Calculated properties

Within vdW-DF2, B2H6 adsorbed on the clean Co(0001) surface (coverage 1.19 per nm², reacted: split into B2H5 (on Co) and H (on Co), 2 B-H bonds opened) is found to have a shortest bond from adsorbate B to surface Co of 2.18 Å. Within harmonic transition-state theory on r2SCAN+rVV10//rev-vdW-DF2, the reaction Al(CH3)2* + WCl5* → Al(CH3)2Cl* + WCl4* on W(110) (remark: the same calculation in rev-vdW-DF2 missed its lab check on barriers; close to its periodic image, so may depend on the cell's size; only an estimate, as no saddle converged; further bonds break past the saddle) is found to have a log₁₀(k_1/s⁻¹), forward step, per site with θ = 1 for each adsorbed reactant, T = 200 °C of 10.5, a log₁₀(k_1/s⁻¹), forward step, per site with θ = 1 for each adsorbed reactant, T = 300 °C of 10.8, a log₁₀(k_1/s⁻¹), forward step, per site with θ = 1 for each adsorbed reactant, T = 400 °C of 11.0 and a log10 of the site-normalized backward rate constant in s⁻¹ at unit coverages, 300 °C of 6.4. Within HSE06 (relaxed in HSE06), oxygen vacancy in amorphous In–Ga–Zn–O (In:Ga:Zn = 2:1:2) (simulation cell of 161 atoms, sample ID 3) (remark: a learned potential made the glass; not checked against measurements) is found to have a long-range E_m from the lowest-energy site in the +2 charge state of 1.35 eV. Within r2SCAN with HSE06 band edges, As on O's site in wurtzite ZnO (P63mc) (remark: the host's gap may be too narrow; this method missed its lab check) is found to have a (+/0) charge transition level above the VBM of 1.41 eV, a (+/0) charge transition level below the CBM of 1.13 eV, a (0/-) charge transition level above the VBM of 2.00 eV and a (0/-) charge transition level below the CBM of 0.54 eV. When ZnO (P63mc) is measured, the defect level above the valence band is 0.12 eV (for As, acceptor, activation energy) and the defect level above the valence band is 164 meV (for As, As-related acceptor, deeper of two, photoluminescence). Within DFT-r2SCAN, a single O2 molecule in an interstitial position in low-density (5.53 g/cm³) amorphous InGaZnO4 (0 charge state, spin-triplet O2 molecule, neither O coordinated to a metal) (remark: a learned potential made the glass) is found to have a d(O–O) of 1.212 Å, an ω_max of the defect (harmonic, host fixed) of 1527 cm⁻¹ and a mean Bader charge on those oxygen atoms of -0.05 e. the gas-phase reaction HCl + Si(O)(OSiH3)2 → SiCl(OH)(OSiH3)2 (second reactant: a molecular model of a silanone, which is an Si=O; surface modeled: silica) was studied in collision theory for hard spheres 5 Å across (remark: not checked against measurements; no saddle was found, and the real rate may be far lower), where its base-10 logarithm of an upper limit to the limiting high-pressure rate constant k_∞ in cm³ molecule⁻¹ s⁻¹ at 100 °C equals -9.4, its base-10 logarithm of an upper limit to the limiting high-pressure rate constant k_∞ in cm³ molecule⁻¹ s⁻¹ at 200 °C equals -9.3, its base-10 logarithm of an upper limit to the limiting high-pressure rate constant k_∞ in cm³ molecule⁻¹ s⁻¹ at 300 °C equals -9.3 and its base-10 logarithm of an upper limit to the limiting high-pressure rate constant k_∞ in cm³ molecule⁻¹ s⁻¹ at 400 °C equals -9.3. Substitutional Hf on the Ga site in corundum-type gallia was studied in DD-RSH-CAM (remark: a further charge may be stable; this method missed its lab check), where its highest stable charge q equals 1 e and its q_min (lowest stable charge state) equals 0.00 e. A pair made of an interstitial H atom and a Sn vacancy defect in rutile tin(IV) oxide (charge -3, C1 but nearly Cs symmetry, local vibrational mode: the highest of 3 found about its light atoms, mainly a stretch of O-H) was studied in RPBE at r2SCAN's lattice (remark: further local modes may be missing), where its harmonic vibrational wavenumber equals 3444 cm⁻¹.